Simulation summary

According to HISS, an O-site vacancy near the SiO2 (nitrided)/SiC (4H, polar faces) interface (5.6 Å into the amorphous SiO2 from interface 1, the Si face, (0001), of 4H-SiC against nitrided SiO2, total charge 0, reaction: Si-Si + HF → Si-F + H-Si) (remark: one path at one site in one model; an end point may not be fully relaxed; may include a change elsewhere in the stack; not checked against measurements) has a ΔEIS vs. neutral site + HF(g) of -0.23 eV and a final-state energy relative to the isolated neutral site and gas-phase HF of -3.02 eV.

At the r²SCAN+rVV10 level, an O vacancy near the interface of SiO2 on Si-strained Si0.75Ge0.25(001) (5.7 Å into the amorphous SiO2 from interface 1, total charge 0, reaction: Si-Si + HF → Si-F + H-Si) (remark: one path at one site in one model; the reactants have a lower arrangement; not checked against measurements) shows a ΔEIS vs. neutral site + HF(g) of -0.21 eV.

According to r2SCAN, a regular Si–Si linkage near the (001) Si/SiO2 interface (model #2) (1.9 Å into the Si from interface 1, total charge 0, reaction: Si-Si + HF → Si-F + H-Si) (remark: one path at one site in one model; an end point may not be fully relaxed; the reactants have a lower arrangement; not checked against measurements) has a ΔEIS vs. neutral site + HF(g) of -0.11 eV.